Relaxed structures from a DFT study of interstitial H near the interface of amorphous HfO2 on amorphous In2O3

They can include metastable forms and reference structures, such as a clean host or a free molecule. Learned potentials proposed many of the starting structures, and made any amorphous part.

A periodic cell (HHf40In52O158, charge +1), relaxed in HSE06:
251
Lattice="11 0 0 0 11 0 0 0 26.2338" pbc="T T T"
O 10.866 9.51 0.046
O 9.5 7.173 0.3
Hf 7.698 8.146 0.258
O 5.792 9.48 0.291
O 10.983 4.551 0.431
Hf 5.54 5.536 0.354
O 3.841 6.485 0.535
In 9.819 0.248 0.638
O 1.05 0.858 0.582
In 1.766 5.694 0.638
O 7.733 0.864 0.742
O 2.71 3.688 0.999
O 2.748 9.717 1.128
In 5.731 0.365 1.406
In 0.764 2.902 1.429
In 4.25 8.326 1.404
O 3.785 1.3 1.613
O 6.484 7.164 1.648
O 8.645 9.334 1.709
O 9.91 1.965 1.919
In 10.71 8.34 1.934
In 7.955 2.865 2.046
O 5.571 4.635 2.119
O 1.483 7.248 2.107
In 2.12 0.172 2.477
O 6.126 2.041 2.636
In 4.21 3.089 2.705
O 1.025 4.756 2.91
O 8.302 4.726 2.993
O 0.22 10.171 3.094
O 5.646 10.217 3.242
O 1.362 1.96 3.303
In 6.585 5.915 3.44
O 4.19 7.59 3.372
In 7.471 9.207 3.37
In 10.175 5.321 3.628
In 2.36 6.463 3.808
O 10.059 7.425 3.763
In 10.294 1.447 3.945
O 8.268 2.031 4.107
O 3.502 4.52 4.175
O 7.206 7.565 4.486
O 2.676 10.568 4.518
In 6.357 0.971 4.56
O 4.361 2.021 4.643
In 1.602 3.606 4.668
O 10.463 3.426 4.795
In 4.22 9.067 4.857
O 7.923 10.464 4.93
In 0.805 9.582 5.048
O 2.236 8.043 5.321
O 6.431 5.012 5.402
In 8.318 3.574 5.544
O 1.309 5.575 5.586
In 8.983 7.495 5.644
O 10.729 0.461 5.701
O 9.246 5.468 5.69
In 4.817 3.726 5.801
In 3.228 0.874 6.125
O 5.107 10.701 6.139
O 6.697 2.401 6.21
O 1.84 2.538 6.452
O 10.377 8.874 6.467
O 4.659 7.923 6.597
In 9.027 10.533 6.647
In 10.795 4.895 7.004
In 2.637 6.714 7.004
In 6.023 6.331 7.126
O 4.189 5.198 7.218
O 7.618 7.827 7.205
O 4.24 2.333 7.44
O 9.671 3.066 7.441
In 0.358 1.537 7.545
O 1.91 10.868 7.606
In 6.021 1.332 7.828
In 5.77 9.319 7.846
O 7.436 10.751 7.996
O 1.579 4.988 8.155
O 10.158 6.431 8.283
O 10.168 0.039 8.402
In 2.955 3.555 8.493
O 7.308 5.104 8.575
O 1.751 7.652 8.627
In 0.414 9.217 8.595
O 4.732 10.92 8.949
In 8.354 7.081 9.039
O 5.837 7.591 9.033
In 8.721 3.415 9.338
O 1.545 2.104 9.386
In 2.703 0.273 9.574
O 6.66 2.313 9.567
In 0.703 6.02 9.734
O 9.627 8.795 9.715
O 10.437 4.328 9.982
In 8.69 10.74 9.979
O 4.057 4.087 10.133
In 6.048 4.397 10.104
O 1.422 9.91 10.46
O 9.365 1.742 10.636
O 6.794 9.943 10.607
In 5.686 0.689 10.792
In 5.818 7.932 11.039
In 0.39 2.885 11.085
O 7.944 7.196 11.099
O 3.711 0.888 11.322
O 7.812 4.162 11.281
O 1.638 4.729 11.501
O 0.479 7.13 11.481
O 5.72 5.804 11.643
O 3.699 7.404 11.762
In 9.671 8.216 11.82
In 3.644 5.231 11.898
In 1.985 8.572 11.931
O 9.063 10.245 12.106
In 8.303 2.52 12.414
O 6.763 1.106 12.479
O 1.049 1.602 12.732
In 7.641 5.757 12.696
O 10.234 3.635 12.848
In 3.17 1.939 12.985
In 0.199 5.491 12.986
O 5.947 8.712 12.968
O 4.428 3.508 13.083
In 10.585 0.009 13.288
O 0.157 9.022 13.348
In 7.269 10.268 13.335
O 9.427 6.725 13.357
O 3.112 9.097 13.639
O 9.297 1.549 14.025
O 3.831 5.806 14.065
Hf 4.554 7.736 14.1
O 7.215 3.569 14.169
O 1.465 4.062 14.26
O 6.423 6.16 14.372
Hf 0.132 2.671 14.61
O 3.732 0.891 14.676
Hf 5.298 4.289 14.762
O 0.671 6.481 14.807
O 8.612 9.248 14.78
In 2.302 10.383 14.991
O 0.577 0.568 15.119
O 6.95 0.421 15.199
Hf 10.378 8.048 15.186
Hf 2.336 5.52 15.545
Hf 7.98 2.287 15.606
O 5.654 8.357 15.619
O 9.684 3.672 15.668
O 1.133 8.903 15.824
O 3.545 3.847 15.932
O 3.225 7.259 16.132
O 5.899 2.679 16.244
O 9.034 6.564 16.174
H 4.562 9.204 16.249
Hf 4.991 0.805 16.309
Hf 6.962 6.965 16.313
O 3.85 9.872 16.532
O 9.224 0.914 16.624
O 0.919 2.497 16.601
O 5.673 5.388 16.605
Hf 8.143 10.183 16.578
O 9.928 9.184 16.992
Hf 9.322 4.844 17.268
O 1.75 5.094 17.417
Hf 2.274 8.478 17.42
Hf 0.135 0.865 17.458
O 8.003 3.321 17.46
O 7.356 8.516 17.529
O 6.327 10.942 17.555
O 3.632 1.263 17.676
Hf 2.568 3.168 17.682
Hf 6.223 4.101 17.994
O 1.421 10.384 17.981
O 0.667 7.447 18.135
O 7.554 5.737 18.207
O 4.395 3.546 18.562
O 10.561 4.514 18.76
O 8.531 10.28 18.856
O 1.473 1.712 18.968
Hf 10.127 8.669 18.992
O 10.06 1.586 19.066
Hf 6.549 9.712 19.125
O 3.124 9.054 19.255
Hf 2.9 0.159 19.408
Hf 1.194 5.834 19.381
O 5.791 7.909 19.469
O 3.116 6.338 19.569
O 2.112 3.921 19.66
O 8.958 7.352 19.85
O 4.943 10.746 19.919
Hf 0.201 2.978 20.143
O 6.143 4.508 20.082
Hf 7.111 6.455 20.234
O 10.544 10.025 20.386
Hf 8.931 0.604 20.46
Hf 4.098 3.69 20.542
O 7.204 1.821 20.621
O 0.403 7.539 20.605
Hf 3.994 7.703 20.564
O 3.663 1.728 20.789
O 7.182 10.265 21.061
O 0.264 4.966 21.168
O 8.431 5.185 21.269
O 1.963 10.766 21.251
O 9.577 2.505 21.356
Hf 5.623 0.798 21.544
O 5.456 6.662 21.538
Hf 7.446 3.529 21.838
Hf 0.862 9.143 21.828
Hf 9.867 6.588 21.877
O 1.083 2.51 21.99
O 3.197 4.742 21.978
O 7.798 7.598 22.037
O 5.374 2.883 22.139
O 2.74 8.085 22.091
O 9.275 0.163 22.412
O 9.995 8.559 22.688
Hf 2.483 1.114 22.829
O 4.259 10.973 22.754
Hf 8.019 9.587 22.921
Hf 1.31 4.484 23.005
O 6.453 4.813 23.198
O 0.66 6.506 23.157
Hf 10.227 1.81 23.295
Hf 6.45 6.832 23.406
O 6.772 0.331 23.539
O 8.199 2.786 23.514
Hf 4.426 4.429 23.631
O 6.128 8.863 23.634
O 0.816 0.605 23.795
O 3.012 2.848 23.824
O 9.252 6.278 23.929
O 1.131 9.045 23.897
O 10.755 3.682 23.997
O 4.54 6.462 24
Hf 2.592 7.322 24.066
O 2.488 5.239 24.484
Hf 5.011 10.329 24.559
Hf 10.446 7.891 24.736
O 8.546 9.017 24.83
O 3.136 0.479 24.883
O 3.491 8.952 24.947
O 9.377 1.145 25.035
Hf 7.445 1.779 25.115
In 9.421 4.736 25.344
O 6.869 6.577 25.429
O 4.985 3.92 25.52
O 5.492 1.146 25.605
O 1.222 7.3 25.624
Hf 1.766 10.163 25.584
In 3.572 2.277 25.894
O 7.881 3.579 26.195

A periodic cell (HHf40In52O158, charge -1), relaxed in HSE06:
251
Lattice="11 0 0 0 11 0 0 0 26.2338" pbc="T T T"
O 10.901 9.522 0.055
Hf 5.515 5.584 0.336
O 9.524 7.212 0.326
Hf 7.73 8.178 0.253
O 5.816 9.517 0.28
O 0.007 4.563 0.392
In 9.849 0.26 0.637
O 1.071 0.871 0.587
O 3.838 6.544 0.591
O 7.75 0.876 0.746
In 1.769 5.73 0.664
O 2.723 3.716 1.007
O 2.789 9.721 1.127
In 5.74 0.406 1.395
In 0.769 2.928 1.436
In 4.328 8.374 1.482
O 3.79 1.327 1.608
O 6.474 7.242 1.666
O 8.671 9.373 1.714
O 9.919 1.982 1.913
In 7.967 2.899 2.041
In 10.716 8.37 1.961
O 5.575 4.698 2.108
O 1.479 7.263 2.154
In 2.134 0.181 2.469
O 6.12 2.098 2.613
In 4.199 3.159 2.672
O 0.995 4.747 2.87
O 8.301 4.762 2.994
O 0.252 10.169 3.127
O 5.681 10.248 3.2
O 1.362 1.967 3.307
In 6.595 5.968 3.437
In 7.501 9.24 3.379
O 4.229 7.672 3.459
In 10.181 5.349 3.645
In 2.398 6.532 3.845
O 10.017 7.44 3.764
In 10.294 1.465 3.943
O 8.265 2.054 4.082
O 3.474 4.631 4.153
In 6.337 1.025 4.522
O 7.205 7.611 4.516
O 2.709 10.583 4.5
O 4.297 2.157 4.584
In 1.596 3.649 4.643
O 10.45 3.447 4.776
O 7.936 10.507 4.929
In 4.291 9.139 4.977
In 0.861 9.64 5.116
O 6.42 5.074 5.388
O 2.299 8.076 5.395
In 8.309 3.59 5.535
O 1.238 5.617 5.559
O 10.704 0.464 5.69
O 9.237 5.474 5.713
In 8.984 7.501 5.672
In 4.795 3.807 5.788
O 5.124 10.92 6.026
In 3.207 0.965 6.066
O 6.666 2.463 6.163
O 1.79 2.571 6.416
O 10.391 8.871 6.474
In 9.012 10.524 6.657
O 4.785 8.118 6.754
In 10.773 4.86 7.026
In 2.578 6.7 7.025
In 6.031 6.388 7.113
O 4.187 5.31 7.167
O 7.67 7.82 7.273
O 4.222 2.42 7.404
O 9.644 3.018 7.391
In 0.346 1.51 7.525
O 1.905 10.894 7.49
In 5.966 1.296 7.71
O 7.432 10.764 8.015
O 1.596 4.961 8.118
In 5.891 9.246 8.217
O 10.144 6.386 8.337
O 10.152 0 8.404
O 7.335 4.997 8.542
In 2.941 3.526 8.563
O 1.678 7.624 8.612
In 0.304 9.143 8.61
O 4.658 10.925 8.843
In 8.31 6.951 9.112
O 5.967 7.349 9.144
O 1.528 2.062 9.347
In 8.704 3.327 9.303
In 2.648 0.225 9.507
O 6.604 2.256 9.493
In 0.726 5.939 9.743
O 9.526 8.782 9.759
O 10.494 4.171 9.875
In 8.604 10.678 10.031
In 6.061 4.374 10.101
O 4.071 4.093 10.156
O 6.576 9.795 10.402
O 1.387 9.861 10.363
O 9.28 1.628 10.618
In 5.61 0.673 10.671
In 0.38 2.793 11.104
O 3.663 0.926 11.236
O 7.848 4.084 11.216
O 7.971 7.055 11.183
In 5.715 7.741 11.174
O 3.572 7.307 11.298
O 1.681 4.703 11.445
O 0.412 7.088 11.429
O 5.771 5.672 11.76
In 9.61 8.181 11.843
In 1.965 8.505 11.823
In 3.672 5.299 11.954
O 8.687 10.088 12.252
O 6.621 1.039 12.395
In 8.227 2.412 12.359
O 1.138 1.731 12.75
O 10.216 3.636 12.797
In 7.729 5.614 12.767
In 3.193 2.038 12.909
In 0.28 5.414 12.919
O 5.902 8.393 13.108
O 4.388 3.644 13.15
O 0.095 9.006 13.246
O 9.528 6.667 13.424
In 6.814 10.231 13.425
O 3.026 9.078 13.504
In 10.002 10.685 13.794
O 9.269 1.597 13.974
O 7.195 3.473 14.009
O 4.091 6.066 14.197
O 1.484 4.085 14.289
H 5.152 10.283 14.409
Hf 0.175 2.615 14.539
O 0.98 6.549 14.54
O 3.494 1.044 14.668
O 6.926 5.918 14.661
Hf 4.487 8.189 14.712
Hf 5.411 4.359 14.793
In 2.128 10.415 14.762
Hf 10.5 7.811 15.023
O 8.909 9.27 15.012
O 0.435 0.519 15.094
O 7.069 0.462 15.242
Hf 2.481 5.513 15.501
Hf 7.974 2.331 15.576
O 9.716 3.69 15.608
O 1.012 8.876 15.791
O 3.625 3.884 15.923
O 6.101 8.339 15.863
Hf 4.919 0.558 16.089
O 3.678 9.76 16.134
O 5.934 2.687 16.19
O 9.352 6.564 16.314
O 3.292 7.254 16.259
O 0.967 2.429 16.536
Hf 7.202 6.882 16.461
O 9.218 1.038 16.573
O 5.703 5.429 16.709
Hf 8.19 10.275 16.706
Hf 9.438 4.742 17.275
O 1.767 5.082 17.356
Hf 2.3 8.612 17.356
O 10.144 9.874 17.393
O 6.132 10.575 17.399
Hf 0.109 0.769 17.465
O 8.04 3.303 17.457
O 3.719 1.185 17.598
Hf 2.601 3.113 17.6
O 7.984 8.464 17.811
O 1.615 10.464 17.928
Hf 6.237 4.049 17.977
O 0.691 7.489 18.128
O 7.675 5.666 18.241
O 4.423 3.459 18.559
O 10.641 4.455 18.782
O 8.196 10.741 18.832
Hf 10.071 8.562 18.911
O 1.537 1.712 18.951
O 10.129 1.568 19.098
Hf 6.505 9.722 19.142
O 3.244 9.052 19.188
Hf 1.245 5.831 19.341
Hf 2.965 0.196 19.354
O 5.867 7.84 19.398
O 2.154 3.915 19.624
O 3.17 6.278 19.603
O 4.976 10.796 19.934
O 9.057 7.18 19.963
Hf 0.274 2.951 20.142
O 6.147 4.503 20.082
Hf 7.159 6.419 20.233
O 10.398 9.919 20.325
Hf 8.927 0.65 20.461
Hf 4.104 3.696 20.521
Hf 4.03 7.689 20.531
O 0.478 7.51 20.606
O 7.206 1.846 20.691
O 3.676 1.738 20.823
O 7.154 10.242 21.116
O 0.314 4.956 21.167
O 1.929 10.761 21.209
O 8.435 5.155 21.346
O 9.618 2.505 21.367
O 5.486 6.685 21.545
Hf 5.644 0.806 21.583
Hf 0.851 9.133 21.782
Hf 7.439 3.531 21.89
Hf 9.909 6.557 21.861
O 1.123 2.502 22
O 3.216 4.739 21.987
O 7.814 7.602 22.051
O 2.774 8.085 22.06
O 5.372 2.898 22.184
O 9.307 0.148 22.424
O 10.018 8.535 22.686
Hf 2.502 1.095 22.812
O 4.266 10.947 22.755
Hf 8.051 9.575 22.903
Hf 1.34 4.478 23.006
O 6.463 4.819 23.248
O 0.69 6.494 23.174
Hf 10.256 1.795 23.29
Hf 6.47 6.841 23.41
O 8.236 2.798 23.544
O 6.783 0.346 23.553
Hf 4.437 4.422 23.637
O 6.164 8.865 23.671
O 0.843 0.597 23.798
O 3.019 2.837 23.835
O 1.151 9.039 23.869
O 10.784 3.666 23.989
O 9.274 6.281 23.954
O 4.562 6.464 24.03
Hf 2.609 7.324 24.04
O 2.512 5.244 24.489
Hf 5.031 10.329 24.571
Hf 10.469 7.888 24.734
O 8.585 9.033 24.835
O 3.155 0.473 24.89
O 3.508 8.954 24.921
O 9.401 1.141 25.038
Hf 7.467 1.769 25.12
In 9.436 4.704 25.31
O 4.973 3.946 25.546
O 6.887 6.604 25.452
O 5.501 1.173 25.602
O 1.258 7.329 25.63
Hf 1.797 10.139 25.574
In 3.565 2.282 25.893
O 7.902 3.574 26.195

A periodic cell (HHf40In52O158, charge -1), relaxed in HSE06:
251
Lattice="11 0 0 0 11 0 0 0 26.2338" pbc="T T T"
O 10.838 9.516 0.01
Hf 7.727 8.108 0.206
Hf 5.67 5.456 0.347
O 9.523 7.158 0.257
O 5.776 9.448 0.331
O 0.037 4.563 0.399
In 1.843 5.692 0.435
O 3.953 6.397 0.505
In 9.818 0.272 0.631
O 1.007 0.846 0.635
O 7.708 0.915 0.76
O 2.73 3.681 1.007
O 2.708 9.678 1.12
In 4.191 8.274 1.319
In 5.721 0.335 1.438
In 0.768 2.926 1.458
O 3.774 1.276 1.642
O 6.621 7.033 1.594
O 8.631 9.343 1.664
O 9.892 1.994 1.942
In 10.736 8.29 1.868
O 1.516 7.162 2.001
In 7.921 2.851 2.067
O 5.606 4.573 2.135
In 2.087 0.153 2.463
O 6.11 2.001 2.681
In 4.206 3.067 2.728
O 0.997 4.703 2.937
O 8.304 4.692 3.028
O 0.232 10.093 3.063
O 1.345 1.941 3.325
O 4.216 7.575 3.312
In 7.5 9.218 3.347
O 5.655 10.207 3.291
In 6.591 5.896 3.44
In 10.172 5.312 3.649
In 2.369 6.421 3.733
O 10.062 7.416 3.721
In 10.277 1.475 3.97
O 8.245 2.021 4.148
O 3.496 4.519 4.174
O 7.199 7.571 4.448
O 2.673 10.558 4.524
In 6.341 0.953 4.613
O 4.348 2.026 4.68
In 1.593 3.597 4.686
O 10.444 3.424 4.849
In 4.23 9.053 4.822
In 0.797 9.557 5.022
O 7.915 10.44 4.953
O 2.249 8.011 5.234
O 6.423 5.009 5.415
In 8.289 3.58 5.569
O 1.273 5.58 5.56
In 8.967 7.508 5.621
O 10.714 0.443 5.692
O 9.224 5.484 5.678
In 4.804 3.728 5.832
In 3.21 0.864 6.151
O 5.089 10.706 6.174
O 6.679 2.394 6.258
O 1.826 2.514 6.436
O 10.37 8.869 6.444
O 4.643 7.944 6.61
In 9.007 10.519 6.674
In 2.614 6.713 6.949
In 10.766 4.911 6.995
O 4.179 5.229 7.203
In 6.015 6.352 7.152
O 7.609 7.843 7.17
In 0.339 1.553 7.539
O 4.21 2.356 7.48
O 9.64 3.092 7.455
O 1.895 10.888 7.634
In 5.995 1.366 7.908
In 5.717 9.342 7.889
O 7.405 10.758 8.049
O 1.571 4.979 8.116
O 10.079 6.388 8.317
O 10.134 0.073 8.396
O 1.674 7.66 8.515
In 2.966 3.593 8.574
O 7.282 5.124 8.592
In 0.415 9.276 8.593
O 4.7 10.949 9.012
In 8.285 7.14 9.063
O 5.951 7.645 9.092
O 1.518 2.136 9.369
In 8.729 3.482 9.358
In 2.68 0.336 9.632
O 6.611 2.347 9.639
In 0.712 6.03 9.684
O 9.59 8.841 9.676
O 10.482 4.319 10.014
In 8.616 10.763 10.006
O 4.072 4.241 10.145
In 6.06 4.453 10.177
O 1.412 9.928 10.43
O 9.321 1.759 10.613
O 6.695 9.984 10.745
In 5.596 0.765 10.899
In 0.37 2.827 11.104
O 7.954 7.262 11.153
In 5.726 7.985 11.164
O 3.63 1.141 11.349
O 7.856 4.219 11.283
O 3.616 7.43 11.298
O 0.498 7.127 11.404
O 1.716 4.7 11.504
O 5.775 5.877 11.722
In 9.72 8.232 11.769
In 2.021 8.579 11.898
In 3.689 5.407 11.956
O 9.028 10.225 12.099
In 8.3 2.541 12.414
O 6.772 1.12 12.516
O 0.962 1.554 12.733
In 7.706 5.813 12.725
O 10.251 3.642 12.854
In 0.257 5.444 12.872
In 3.039 2.224 13.077
O 4.455 3.695 13.1
O 5.851 8.724 13.163
O 9.54 6.75 13.346
O 0.208 8.992 13.258
In 7.243 10.243 13.326
In 10.492 10.934 13.38
O 3.069 9.104 13.588
O 9.289 1.555 14.006
O 7.227 3.513 14.094
O 1.625 3.893 14.211
O 4.036 6.079 14.166
Hf 0.149 2.626 14.621
O 6.801 6.019 14.567
O 0.846 6.407 14.608
O 3.584 1.076 14.678
Hf 4.53 8.15 14.729
Hf 5.423 4.368 14.771
O 8.882 9.337 14.806
Hf 10.508 7.923 15.038
In 2.255 10.399 15.004
O 0.506 0.517 15.132
O 6.956 0.389 15.197
Hf 2.465 5.528 15.5
Hf 7.964 2.284 15.581
O 9.714 3.673 15.623
O 6.208 8.417 15.816
O 1.144 8.753 15.801
O 3.624 3.895 15.924
O 4.066 9.835 15.91
Hf 4.95 0.668 16.196
O 5.939 2.685 16.214
O 9.274 6.549 16.213
O 3.268 7.264 16.265
Hf 7.192 6.878 16.435
O 9.176 0.982 16.6
O 0.925 2.415 16.599
Hf 8.191 10.202 16.57
O 5.723 5.415 16.667
O 10.184 9.757 17.186
Hf 9.423 4.768 17.27
O 1.709 5.049 17.313
Hf 0.101 0.695 17.427
O 8.049 3.293 17.436
O 6.252 10.756 17.531
Hf 2.594 3.129 17.605
Hf 2.196 8.415 17.571
O 1.78 10.464 17.636
O 3.74 1.213 17.67
O 7.976 8.437 17.693
Hf 6.255 4.058 17.961
O 0.449 7.389 18.058
O 7.679 5.644 18.236
H 3.979 8.875 18.301
O 4.408 3.561 18.522
O 10.606 4.43 18.782
Hf 9.917 8.62 18.879
O 8.394 10.439 18.871
O 1.509 1.639 18.986
O 10.1 1.551 19.069
Hf 6.563 9.605 19.082
O 2.951 6.734 19.199
O 5.905 7.731 19.17
Hf 1.175 5.84 19.33
Hf 2.853 0.124 19.373
O 2.168 3.924 19.602
O 2.201 9.157 19.716
O 8.864 7.324 19.967
Hf 0.244 2.931 20.139
O 6.122 4.456 20.101
O 4.78 10.196 20.134
O 10.488 9.97 20.241
Hf 7.058 6.41 20.268
Hf 3.995 8.045 20.253
Hf 8.93 0.611 20.441
Hf 4.141 3.579 20.502
O 0.325 7.404 20.542
O 3.91 1.595 20.568
O 7.157 1.768 20.635
O 7.148 10.209 21.067
O 0.292 4.906 21.161
O 8.437 5.121 21.257
O 1.86 10.973 21.332
O 9.577 2.493 21.35
O 5.361 6.919 21.404
Hf 0.969 9.126 21.547
Hf 5.614 0.676 21.571
Hf 7.411 3.502 21.813
Hf 9.852 6.565 21.819
O 3.198 4.652 21.934
O 1.099 2.501 22.025
O 2.817 8.078 21.967
O 7.771 7.543 22.098
O 5.344 2.819 22.193
O 9.281 0.148 22.406
O 10.011 8.545 22.596
O 4.2 0.021 22.82
Hf 8.058 9.547 22.883
Hf 2.38 1.082 22.963
Hf 1.295 4.472 22.979
O 6.37 4.891 23.035
O 0.716 6.52 23.095
Hf 10.175 1.823 23.311
Hf 6.276 6.91 23.327
O 6.737 0.372 23.525
O 8.159 2.832 23.53
Hf 4.403 4.388 23.592
O 6.134 8.919 23.654
O 1.175 9.118 23.734
O 2.989 2.839 23.873
O 9.363 6.278 23.932
O 4.431 6.44 23.891
Hf 2.574 7.36 23.897
O 0.745 0.683 23.982
O 10.734 3.69 23.985
O 2.444 5.248 24.491
Hf 10.474 7.92 24.618
Hf 4.989 10.34 24.578
O 8.58 9.019 24.791
O 3.503 8.927 24.917
O 3.103 0.448 24.971
O 9.301 1.178 25.048
Hf 7.389 1.821 25.116
O 6.831 6.602 25.326
In 9.439 4.771 25.355
O 5.039 3.881 25.47
O 5.472 1.127 25.643
O 1.269 7.433 25.551
Hf 1.734 10.082 25.556
In 3.572 2.268 25.916
O 7.832 3.666 26.216

A periodic cell (HHf40In52O158, net moment 1 μB), relaxed in HSE06:
251
Lattice="11 0 0 0 11 0 0 0 26.2338" pbc="T T T"
O 10.876 9.483 0.014
Hf 7.719 8.114 0.249
Hf 5.56 5.497 0.31
O 9.519 7.169 0.324
O 5.789 9.471 0.296
O 10.96 4.525 0.389
O 3.857 6.444 0.497
O 1.022 0.836 0.587
In 1.778 5.638 0.571
In 9.813 0.212 0.691
O 7.706 0.858 0.771
O 2.677 3.656 0.99
O 2.744 9.692 1.125
In 5.692 0.355 1.42
In 0.716 2.884 1.424
In 4.24 8.288 1.361
O 3.75 1.288 1.614
O 6.458 7.137 1.575
O 8.643 9.366 1.669
In 10.75 8.307 1.89
O 9.863 1.968 1.954
In 7.898 2.873 2.046
O 5.551 4.626 2.091
O 1.523 7.189 2.051
In 2.086 0.16 2.47
O 6.081 2.034 2.648
In 4.19 3.087 2.69
O 0.927 4.7 2.876
O 0.222 10.117 3.042
O 8.17 4.713 3.148
O 1.293 1.943 3.31
In 7.495 9.334 3.349
O 5.606 10.231 3.267
In 6.319 6.064 3.432
O 4.288 7.517 3.365
In 10.113 5.356 3.586
O 10.048 7.437 3.707
In 2.369 6.451 3.757
In 10.23 1.532 4.015
O 8.203 2.067 4.113
O 3.469 4.546 4.124
O 7.173 7.659 4.397
O 2.655 10.597 4.525
In 6.296 1.015 4.62
In 1.583 3.604 4.616
O 4.317 2.068 4.66
In 4.22 9.096 4.825
O 10.408 3.499 4.896
In 0.766 9.602 5.019
O 7.88 10.533 4.967
O 2.239 8.066 5.209
In 8.078 3.794 5.297
O 6.289 5.138 5.381
O 1.293 5.608 5.509
In 8.913 7.572 5.568
O 10.696 0.486 5.717
O 9.181 5.554 5.681
In 4.733 3.771 5.833
In 3.192 0.913 6.155
O 6.645 2.518 6.236
O 5.067 10.749 6.159
O 1.813 2.572 6.407
O 10.328 8.9 6.439
O 4.589 7.992 6.636
In 8.98 10.568 6.693
In 10.781 4.844 6.823
In 2.602 6.764 6.905
O 7.569 7.92 7.133
O 4.118 5.269 7.207
In 5.955 6.411 7.186
O 4.189 2.398 7.495
In 0.338 1.626 7.576
O 9.846 3.171 7.714
O 1.888 10.958 7.666
In 6.027 1.492 7.941
In 5.673 9.443 7.864
O 1.5 5.027 8.099
O 7.393 10.837 8.095
O 10.119 0.126 8.42
O 1.55 7.725 8.398
O 9.821 6.047 8.461
In 2.95 3.679 8.574
O 7.191 5.225 8.617
In 0.45 9.439 8.561
O 4.702 0.004 9.044
In 8.19 7.308 9.046
O 5.959 7.777 9.103
O 1.532 2.19 9.408
In 9.007 4.128 9.372
In 0.628 6.205 9.536
O 9.645 8.835 9.644
In 2.712 0.406 9.665
O 6.463 2.346 9.757
In 8.633 10.845 10.022
O 4.066 4.385 10.11
In 6.077 4.398 10.192
O 1.444 9.963 10.43
O 10.699 4.566 10.521
O 9.39 1.788 10.698
In 5.569 0.822 10.94
O 6.707 10.036 10.874
In 0.316 2.67 11.121
O 7.978 7.336 11.161
In 5.746 8.032 11.178
O 7.94 4.277 11.266
O 3.658 7.459 11.31
O 0.641 7.077 11.391
O 3.6 1.145 11.463
O 5.829 5.906 11.7
In 9.806 8.222 11.711
O 1.992 4.291 11.884
In 2.066 8.611 11.877
In 3.774 5.454 11.963
O 9.067 10.194 12.088
In 8.327 2.561 12.417
O 6.766 1.172 12.562
In 0.286 5.335 12.7
In 7.721 5.868 12.701
O 0.946 1.476 12.785
In 2.902 2.558 12.928
O 10.274 3.567 12.981
O 4.595 3.705 13.113
O 5.876 8.698 13.224
O 0.258 8.983 13.215
In 7.254 10.253 13.231
O 9.604 6.714 13.275
In 10.514 10.924 13.355
H 4.129 0.495 13.647
O 3.143 9.133 13.575
O 9.268 1.475 14.036
O 7.282 3.492 14.151
O 4.06 6.073 14.185
O 3.759 0.982 14.398
O 1.68 3.737 14.407
O 0.905 6.299 14.495
O 6.841 6.019 14.563
Hf 0.131 2.561 14.674
Hf 4.553 8.085 14.729
Hf 5.487 4.321 14.788
Hf 10.501 7.773 14.931
O 8.897 9.169 14.851
In 2.196 10.341 14.922
O 6.976 0.284 15.177
O 0.524 0.465 15.177
Hf 2.482 5.453 15.494
Hf 7.972 2.203 15.598
O 9.703 3.588 15.689
O 1.101 8.697 15.744
O 6.126 8.345 15.92
O 3.683 3.862 15.961
O 3.919 9.806 16.012
O 5.944 2.575 16.228
O 9.343 6.477 16.223
Hf 5.034 0.576 16.251
O 3.309 7.211 16.297
Hf 7.234 6.839 16.429
O 9.175 0.913 16.632
Hf 8.242 10.107 16.565
O 0.912 2.373 16.668
O 5.776 5.373 16.682
O 10.206 9.723 17.241
Hf 9.423 4.697 17.304
O 1.749 5.045 17.34
Hf 2.219 8.45 17.424
Hf 0.1 0.668 17.492
O 8.034 3.233 17.482
O 6.309 10.696 17.496
O 3.713 1.173 17.584
Hf 2.589 3.098 17.626
O 7.99 8.371 17.733
O 1.706 10.407 17.785
Hf 6.254 3.999 17.99
O 7.694 5.624 18.241
O 0.635 7.445 18.172
O 4.427 3.418 18.562
O 10.631 4.405 18.802
Hf 9.966 8.612 18.915
O 8.433 10.378 18.934
O 1.531 1.595 19.004
O 10.105 1.506 19.111
O 3.197 8.994 19.2
Hf 6.577 9.647 19.159
Hf 2.961 0.111 19.372
Hf 1.207 5.776 19.382
O 5.876 7.802 19.379
O 2.146 3.852 19.613
O 3.135 6.256 19.56
O 4.992 10.71 19.904
O 9.037 7.18 19.966
O 6.164 4.438 20.077
Hf 0.268 2.876 20.151
Hf 7.164 6.362 20.238
O 10.535 9.899 20.319
Hf 8.942 0.582 20.496
Hf 4.119 3.622 20.524
Hf 4.032 7.629 20.517
O 0.485 7.407 20.647
O 7.222 1.769 20.66
O 3.702 1.662 20.797
O 7.148 10.198 21.121
O 0.311 4.874 21.18
O 1.982 10.688 21.221
O 8.447 5.098 21.324
O 9.613 2.447 21.393
O 5.486 6.62 21.509
Hf 5.636 0.742 21.563
Hf 0.876 9.053 21.771
Hf 7.46 3.465 21.878
Hf 9.912 6.503 21.869
O 1.124 2.427 21.997
O 3.215 4.676 21.968
O 7.804 7.55 22.053
O 2.798 8.021 22.055
O 5.387 2.829 22.162
O 9.311 0.083 22.432
O 10.022 8.484 22.671
Hf 2.497 1.031 22.819
O 4.275 10.9 22.757
Hf 8.038 9.517 22.924
Hf 1.342 4.409 23.007
O 6.461 4.764 23.21
O 0.701 6.431 23.17
Hf 10.245 1.734 23.326
Hf 6.454 6.789 23.395
O 6.789 0.292 23.571
O 8.228 2.759 23.563
Hf 4.441 4.362 23.62
O 6.146 8.813 23.667
O 0.837 0.544 23.821
O 3.012 2.787 23.814
O 9.29 6.224 23.94
O 1.162 8.991 23.853
O 10.789 3.603 23.997
O 4.55 6.404 23.981
Hf 2.611 7.272 24.036
O 2.509 5.183 24.493
Hf 5.023 10.283 24.578
Hf 10.467 7.841 24.719
O 8.572 8.965 24.822
O 3.146 0.426 24.882
O 3.501 8.899 24.947
O 9.376 1.093 25.069
Hf 7.438 1.722 25.136
In 9.406 4.644 25.29
O 6.909 6.535 25.402
O 4.977 3.865 25.514
O 5.478 1.115 25.613
O 1.246 7.282 25.609
Hf 1.763 10.11 25.559
In 3.544 2.239 25.889
O 7.848 3.563 26.209
